DFT results

When TeSeO<sub>6</sub> [R-3, no. 148] is calculated with DFT-LDA, the ΔH<sub>f</sub> is -0.84 eV per atom. We ran HSE on Bi<sub>2</sub>ZrO<sub>5</sub> [Cmc2<sub>1</sub>, no. 36] and found that its ΔH<sub>f</sub> is -1.94 eV per atom. We ran GGA-PBEsol on NbSiAs [P4/nmm, no. 129] and found that its calculated band gap is 0.00 eV. Measurements on it find a band gap of 0 eV (PbFCl type, a metal, no gap). When HfCo<sub>4</sub>Pt [F-43m, no. 216] is calculated with HSE, the DOS within ~0.2 eV of E<sub>F</sub> is 0.533 states/eV per atom, the spin polarization ratio near the Fermi energy is -17.41 % and the highest spin moment of any atom is 1.968 Bohr magnetons. When D03-ordered Fe<sub>3</sub>Al (+2% biaxial strain parallel to (001)) is calculated with MEAM (force field), the energy difference ΔE with respect to the unstrained lattice is 6.773 meV per atom and the half-trace of the in-plane stress tensor (compression negative) is 4.529 GPa. When RbCdYBr5Cl [P1] is calculated with GGA-PBEsol, the one-third of the trace of the high-frequency dielectric tensor is 3.116 and the directionally averaged long-wavelength refractive index is 1.765. When Cs2Au2HfSe3S [P1] is calculated with r²SCAN (remark: doubtful), the direction-averaged hole mass m<sub>h</sub> (harmonic mean) is 0.678 m_0. When Co<sub>3</sub>Si [Pm-3m, no. 221] is calculated with HSE (remark: without LO-TO splitting), the highest optical phonon frequency at Γ is 314 cm-1. When AgAu<sub>5</sub>Zn<sub>4</sub> [C2/m, no. 12] is calculated with r²SCAN (remark: doubtful: the cell and its end members may not have kept one structure), the ΔE<sub>mix</sub> vs. Immm Au<sub>3</sub>Zn<sub>2</sub> and Immm Ag<sub>3</sub>Zn<sub>2</sub> is -0.997 meV per atom. We ran BEEF-vdW on AgTaCl<sub>6</sub> [R-3, no. 148] (+1.5% biaxial strain parallel to (0001)) and found that its cell volume per atom is 27.8 Å³ per atom. We ran GGA-PBEsol on In<sub>4</sub>NPAs<sub>2</sub> [P-42m, no. 111] and found that its θ<sub>D</sub> from elastic constants is 255.0 K. When TaTi<sub>2</sub>CN<sub>2</sub> [Cm, no. 8] is calculated with r²SCAN, the magnetic moment per atom is 0.30 μB/atom.